First-principles data

| crystal | space group | case | theory | remark | highest optical phonon frequency at Γ [1/cm] |
|---|---|---|---|---|---|
| NiAlGe | F$\bar{4}$3m | - | PET-OMAD-S (machine-learned potential) | without LO-TO splitting | 294 |
| TiNbC$_{2}$ | R3m | - | GGA-PBEsol | without LO-TO splitting | 710 |
| ScZrRh$_{2}$ | Fm$\bar{3}$m | - | LDA | without LO-TO splitting | 249 |
| cesium dititanate | C2/m | - | r2SCAN+D3(BJ) | without LO-TO splitting | 888 |
| FeAu$_{2}$Rh | I$\bar{4}$m2 | under 4 GPa | HSE | without LO-TO splitting | 192 |
| CsRb$_{3}$Se$_{2}$ | P$\bar{4}$m2 | - | WC | without LO-TO splitting | 107 |
| Ti$_{4}$Zn | I4/mmm | (100) plane strained biaxially by +2.4% | HSE | without LO-TO splitting | 258 |
| Au$_{2}$Sn$_{3}$In | P$\bar{6}$m2 | - | GGA-PBEsol | without LO-TO splitting | 141 |